Calculations on Ba2ScTaSe6 [P-3m1] with r2SCAN+rVV10 yield a crystallographic density D_x of 5.92 g cm⁻³, a decomposition energy ΔE_d (compound minus competing phases) of 44 meV per atom, a cohesive energy of 5.07 eV/atom and a density of states at the Fermi level of 0.05 per eV per atom.

Calculations on Re2Sr5O12 [R-3] with DFT (r2SCAN) yield a crystallographic density D_x of 6.12 g cm⁻³, a decomposition energy ΔE_d (compound minus competing phases) of 70 meV per atom and a cohesive energy of 5.67 eV/atom.

Calculations on MnVSe2 [Pnnm] with DFT (r2SCAN) yield a crystallographic density D_x of 5.71 g cm⁻³, a decomposition energy ΔE_d (compound minus competing phases) of 17 meV per atom and a cohesive energy of 4.22 eV/atom.

Calculations on TcKF4 [P21/c] with r2SCAN+rVV10 yield a crystallographic density D_x of 3.67 g cm⁻³, a decomposition energy ΔE_d (compound minus competing phases) of 124 meV per atom and a cohesive energy of 4.40 eV/atom.

Calculations on Ru3ZrSr4O12 [P21/c] with DFT (r2SCAN) yield a crystallographic density D_x of 6.20 g cm⁻³, a decomposition energy ΔE_d (compound minus competing phases) of -2 meV per atom and a density of states at the Fermi level of 0.25 per eV per atom.

Calculations on RhRuSrSi2 [I-4m2] with DFT (r2SCAN) yield a crystallographic density D_x of 6.37 g cm⁻³, a decomposition energy ΔE_d (compound minus competing phases) of -16 meV per atom, a cohesive energy of 5.45 eV/atom and a density of states at the Fermi level of 0.40 per eV per atom.

With r2SCAN+rVV10, we obtain for TaNI [Pmmn] a crystallographic density D_x of 8.18 g cm⁻³, a decomposition energy ΔE_d (compound minus competing phases) of 99 meV per atom, a cohesive energy of 5.80 eV/atom and a density of states at the Fermi level of 0.23 per eV per atom.

Calculations on CuTbBaS3 [Cmcm] with r2SCAN+rVV10 yield a crystallographic density D_x of 5.52 g cm⁻³ and a decomposition energy ΔE_d (compound minus competing phases) of -74 meV per atom.

Calculations on AlLuF6 [Fm-3m] with DFT (r2SCAN) yield a crystallographic density D_x of 4.32 g cm⁻³, a decomposition energy ΔE_d (compound minus competing phases) of 31 meV per atom and a cohesive energy of 5.75 eV/atom.

Calculations on Ir8Fe7 [P-3m1] with DFT (r2SCAN) yield a crystallographic density D_x of 15.88 g cm⁻³, a decomposition energy ΔE_d (compound minus competing phases) of 80 meV per atom, a cohesive energy of 6.09 eV/atom and a density of states at the Fermi level of 0.44 per eV per atom.

With DFT (r2SCAN), we obtain for SnCaN2 [I41/amd] a crystallographic density D_x of 5.81 g cm⁻³, a decomposition energy ΔE_d (compound minus competing phases) of 99 meV per atom and a cohesive energy of 4.24 eV/atom.

Calculations on Pt3K2S4 [Fddd] with DFT (r2SCAN) yield a crystallographic density D_x of 6.11 g cm⁻³, a decomposition energy ΔE_d (compound minus competing phases) of 34 meV per atom and a cohesive energy of 4.23 eV/atom.